Calculated properties

- monoclinic zirconium(IV) oxide [P2$_1$/c, no. 14], F$_\text{i}$-H$_\text{i}$ associate, charge +1, spin 1/2, about C1 symmetry, nucleus: H with 1 O at 0.97 Å and 1 Zr at 2.42 Å, part of the defect, 4.41 Å from the atom with the most spin: DD-PBE0 on HSE06 geometries isotropic ¹H hyperfine coupling a 0.10 MHz, axial ¹H hyperfine coupling b (A∥ = a + 2b) 0.82 MHz, net spin on the atom (in its Voronoi cell) 0.000 electrons
- disilicon dinitride oxide [Cmc2$_1$, no. 36], V$_\text{N}$-H$_\text{i}$ associate, charge -1, spin 1/2, about C1 symmetry, nucleus: H with 1 Si at 1.54 Å, part of the defect, 1.54 Å from the atom with the most spin: DD-PBE0 on HSE06 geometries (remark: this charge is never the stable one) isotropic ¹H hyperfine coupling a 103 MHz, axial ¹H hyperfine coupling b (A∥ = a + 2b) -4.32 MHz, net spin on the atom (in its Voronoi cell) 0.128 electrons
- baddeleyite-type hafnium(IV) oxide, Ti$_\text{Hf}$-H$_\text{i}$ associate, charge 0, spin 1/2, about C1 symmetry, nucleus: H with 1 O at 0.99 Å and 1 Ti at 2.20 Å, part of the defect, 2.2 Å from the atom with the most spin: PBEsol on HSE06 geometries isotropic ¹H hyperfine coupling a 5.75 MHz, axial ¹H hyperfine coupling b (A∥ = a + 2b) 7.02 MHz, net spin on the atom (in its Voronoi cell) 0.015 electrons
- alpha-quartz SiO2 [P3221], Zr on Si's site next to interstitial H, charge 0, spin 1/2, about C1 symmetry, nucleus: H with 1 O at 0.98 Å, part of the defect, 2.86 Å from the atom with the most spin: HSE06 hybrid DFT (remark: this charge is never the stable one) isotropic ¹H hyperfine coupling a 58.9 MHz, axial ¹H hyperfine coupling b (A∥ = a + 2b) 2.19 MHz, net spin on the atom (in its Voronoi cell) 0.023 electrons, net s spin on the atom (in its PAW sphere) 0.014 electrons
- alpha-Al2O3 [R-3c], Si on Al's site next to interstitial H, charge -1, spin 1/2, about C3 symmetry, nucleus: H with 1 Si at 1.41 Å and 1 Al at 1.77 Å, part of the defect, 1.41 Å from the atom with the most spin: r2SCAN on HSE06 geometries isotropic ¹H hyperfine coupling a 11.1 MHz, axial ¹H hyperfine coupling b (A∥ = a + 2b) 4.70 MHz, net spin on the atom (in its Voronoi cell) 0.005 electrons
- monoclinic gallium sesquioxide, V$_\text{Ga}$-H$_\text{i}$ associate, charge -1, spin 1/2, on the Ga site with 4 O at a mean 1.84 Å, about Cs symmetry, nucleus: H with 1 O at 0.97 Å, part of the defect, 6.45 Å from the atom with the most spin: DD-PBE0 on HSE06 geometries isotropic ¹H hyperfine coupling a 0.00 MHz, axial ¹H hyperfine coupling b (A∥ = a + 2b) 0.32 MHz, net spin on the atom (in its Voronoi cell) 0.000 electrons
- wurtzite GaN [P63mc], interstitial F next to interstitial H, charge +1, spin 1/2, about C1 symmetry, nucleus: H with 1 N at 1.02 Å, part of the defect, 1.02 Å from the atom with the most spin: r2SCAN on HSE06 geometries (remark: a lower, rearranged state exists) isotropic ¹H hyperfine coupling a -53.0 MHz, axial ¹H hyperfine coupling b (A∥ = a + 2b) 27.6 MHz, net spin on the atom (in its Voronoi cell) 0.043 electrons
- elemental silicon, Fe$_\text{i}$-H$_\text{i}$ associate, charge +2, spin 3/2, about Cs symmetry, nucleus: H with 2 Si at 1.59 to 1.60 Å, part of the defect, 3.39 Å from the atom with the most spin: HSE06 hybrid DFT isotropic ¹H hyperfine coupling a -0.59 MHz, axial ¹H hyperfine coupling b (A∥ = a + 2b) 1.68 MHz, net spin on the atom (in its Voronoi cell) 0.004 electrons